Relaxed structures from a DFT study of OsCp2 adsorbed on α-cristobalite SiO2(101) with 4.9 single silanols per nm²

They can include metastable forms and reference structures, such as a clean host or a free molecule. Learned potentials proposed many of the starting structures, and made any amorphous part.

A slab (C10H26O64OsSi32), relaxed in r2SCAN+rVV10 with the first 40 atoms held:
133
Lattice="12.8567 0 0 -2.0524 12.6918 0 0 0 29" pbc="T T F"
H 7.08 2.814 5
H 3.353 5.987 5
H -0.375 9.16 5
H 8.755 12.333 5
H 1.73 0.184 5.474
H 10.859 3.357 5.474
H 7.132 6.53 5.474
H 3.405 9.703 5.474
O 5.86 1.102 6.332
O 2.133 4.275 6.332
O 11.262 7.448 6.332
O 7.535 10.621 6.332
Si 6.589 2.542 6.355
Si 2.862 5.715 6.355
Si -0.866 8.888 6.355
Si 8.264 12.061 6.355
Si 2.254 0.294 6.843
O 9.267 0.518 6.773
Si 11.383 3.467 6.843
O 5.539 3.691 6.773
Si 7.656 6.64 6.843
O 1.812 6.864 6.773
Si 3.929 9.813 6.843
O 10.941 10.037 6.773
O 0 2.816 6.898
O 9.129 5.989 6.898
O 5.402 9.162 6.898
O 1.675 12.335 6.898
Si 5.232 0.017 7.345
O 2.383 1.84 7.29
Si 1.505 3.19 7.345
O 11.512 5.013 7.29
Si 10.634 6.363 7.345
O 7.785 8.186 7.29
Si 6.907 9.536 7.345
O 4.058 11.358 7.29
O 7.806 2.577 7.414
O 4.078 5.75 7.414
O 0.351 8.923 7.414
O 9.48 12.096 7.414
Si 9.106 1.719 7.853
O 10.408 2.675 7.864
Si 5.375 4.891 7.85
O 6.679 5.844 7.866
Si 1.649 8.066 7.852
O 2.955 9.016 7.866
Si 10.781 11.24 7.852
O -0.773 12.194 7.863
O 5.267 0.663 8.82
O 1.548 3.84 8.817
O 10.64 6.987 8.836
O 6.932 10.155 8.834
O 5.153 4.306 9.339
O 8.922 1.144 9.353
O 1.43 7.509 9.353
O 10.604 10.679 9.357
O 0.097 2.15 10.2
O 1.838 11.615 10.214
Si 4.615 0.372 10.261
Si 0.88 3.567 10.252
O 9.217 5.34 10.304
Si 10.008 6.754 10.303
O 5.546 8.466 10.295
Si 6.305 9.898 10.295
O 3.547 1.529 10.614
O -0.144 4.763 10.596
O 5.27 11.093 10.632
O 9.011 7.97 10.664
Si 9.41 1.347 10.885
Si 5.654 4.459 10.869
Si 1.945 7.669 10.879
Si -1.749 10.89 10.883
O 7.132 3.847 11.04
O 3.419 7.033 11.034
O 10.888 0.742 11.113
O -0.275 10.274 11.102
O 9.52 2.909 11.278
O 5.755 6.011 11.308
O 2.077 9.22 11.321
O -1.63 12.454 11.271
O 5.779 0.414 11.383
Si 12.431 1.132 11.354
O 2.043 3.569 11.377
Si 8.649 4.267 11.384
O 11.193 6.749 11.405
Si 4.954 7.414 11.375
O 7.473 9.942 11.408
Si 1.272 10.62 11.368
Si 3.337 2.67 11.747
O 8.373 0.541 11.832
O 4.634 3.632 11.815
Si -0.353 5.872 11.759
O 0.924 6.865 11.843
Si 8.812 9.114 11.803
O 10.076 10.116 11.848
Si 5.045 12.244 11.752
O -0.218 1.863 12.801
O 5.171 8.116 12.822
O 1.473 11.349 12.816
O 8.698 4.895 12.879
H 3.082 5.597 13.055
H 0.682 1.826 13.156
O 2.965 1.963 13.166
H -0.504 4.165 13.185
O -0.621 5.123 13.178
H 9.555 5.154 13.235
H 2.373 11.346 13.171
O 4.683 11.554 13.183
H 3.287 1.065 13.306
O 8.666 8.482 13.285
H 7.876 7.957 13.446
H 5.128 10.726 13.394
H 4.729 7.715 13.606
H 2.991 9.284 13.853
C 3.311 5.429 14.095
H 5.556 5.536 14.174
C 4.616 5.41 14.691
C 3.074 9.029 14.897
H 1.283 5.107 14.979
C 2.352 5.153 15.118
H 5.275 9.257 15.332
H 0.955 8.58 15.462
Os 3.41 6.994 15.626
C 4.283 9.001 15.674
C 1.992 8.652 15.751
C 4.46 5.128 16.084
C 3.063 4.965 16.346
H 5.257 5.036 16.804
C 3.943 8.606 17.005
C 2.528 8.391 17.052
H 2.621 4.745 17.305
H 4.63 8.501 17.829
H 1.962 8.082 17.916
